Computed values

When a La-on-Y substitution in beta-YF3 is calculated with r2SCAN with HSE06 band edges, the unpaired electron count at charge 0 is 0.00 and the unpaired electron count at charge -1 is 1.
We ran r2SCAN with HSE06 band edges on a P self-interstitial in cubic ordered GaAs0.75P0.25 in P-43m and found that its unpaired electron count at charge +1 is 0.00, its unpaired electron count at charge 0 is 1 and its unpaired electron count at charge -1 is 0.00.
When a Na antisite on the Rh site in O3-NaRhO2 is calculated with r2SCAN with HSE06 band edges (remark: Its formation energy is below zero at every Fermi level, so either the crystal takes up this defect in bulk, or a competing phase that would limit it isn't listed), the unpaired electron count at charge +1 is 3, the unpaired electron count at charge 0 is 2, the unpaired electron count at charge -1 is 1 and the unpaired electron count at charge -2 is 0.00.
When Mn on Li's site in β-Li3PO4 in Pmn21 (site 4b at 0.25 0.33 0.5) is calculated with r2SCAN with HSE06 band edges (remark: further charges may be stable), the unpaired electron count at charge +2 is 4, the unpaired electron count at charge +1 is 5, the unpaired electron count at charge -1 is 5 and the unpaired electron count at charge -2 is 4.
When interstitial Te in Cd5TeS4 in I-4m2 is calculated with r2SCAN+rVV10 with HSE06 band edges, the unpaired electron count at charge +2 is 0.00, the unpaired electron count at charge +1 is 1 and the unpaired electron count at charge 0 is 0.00.
We ran r2SCAN+rVV10 with HSE06 band edges on Te vacancy in La2MgZnTe5 in Cmc21 (site 4a at 0 0.29 0.02) (remark: further charges may be stable) and found that its unpaired electron count at charge +2 is 0.00, its unpaired electron count at charge +1 is 1 and its unpaired electron count at charge 0 is 0.00.
When the Zr vacancy in orthorhombic NaCuZrS3 in Cmcm is calculated with r2SCAN with HSE06 band edges, the unpaired electron count at charge 0 is 0.00, the unpaired electron count at charge -2 is 0.00, the unpaired electron count at charge -3 is 1 and the unpaired electron count at charge -4 is 0.00.
We ran r2SCAN with HSE06 band edges on a Mg self-interstitial in rhombohedral Mg3WO6 in R-3 (remark: further charges may be stable) and found that its unpaired electron count at charge +2 is 0.00, its unpaired electron count at charge +1 is 1 and its unpaired electron count at charge 0 is 2.
When Y on Hf's site in Y4Hf3O12 in P-1 (site 2i at 0.11 0.14 0.91) is calculated with r2SCAN with HSE06 band edges, the unpaired electron count at charge +1 is 0.00, the unpaired electron count at charge 0 is 1 and the unpaired electron count at charge -1 is 0.00.
When interstitial Si in sillimanite (Al2SiO5) in Pnma is calculated with r2SCAN with HSE06 band edges, the unpaired electron count at charge +4 is 0.00, the unpaired electron count at charge +3 is 1, the unpaired electron count at charge +2 is 0.00, the unpaired electron count at charge +1 is 1, the unpaired electron count at charge 0 is 0.00 and the unpaired electron count at charge -3 is 1.
We ran r2SCAN with HSE06 band edges on a Fe-on-Sb substitution in monoclinic AuSbO3 in C2/m (remark: The perfect crystal gains by a distortion that a defect or a carrier set off in another calculation, so it is probably unstable at 0 K, and these numbers are for the undistorted form) and found that its unpaired electron count at charge -1 is 2.
When a Br-on-Se substitution in orthorhombic BaB2Se4 in Cccm (Wyckoff position 8l (0.25, 0.89, 0)) is calculated with r2SCAN+rVV10 with HSE06 band edges, the unpaired electron count at charge +1 is 0.00 and the unpaired electron count at charge 0 is 1.